Calculated properties

[a collision-limit estimate on ωB97M(2)//PBE0-D3(BJ)] gas-phase reaction MoCl(OH)4 → MoCl(OH)3 + OH (remark: not checked against measurements): log10 of an upper bound on the high-pressure rate constant in s⁻¹ (200 °C) = -17.1, log10 of an upper bound on the high-pressure rate constant in s⁻¹ (300 °C) = -11.0, log10 of an upper bound on the high-pressure rate constant in s⁻¹ (400 °C) = -6.7